{"formula": "S9Sc2", "sg": "C2/c", "xc": "r2SCAN+rVV10", "net magnetization [Bohr magnetons per atom]": 0.00}
{"formula": "O8W3Zn2", "sg": "P63mc", "xc": "r2SCANh", "net magnetization [Bohr magnetons per atom]": 0.00}